r2SCAN gives NbSnBi [Fddd] an average QTAIM charge of Nb of 0.65 e, an average QTAIM charge of Sn of -0.32 e and an average QTAIM charge of Bi of -0.33 e.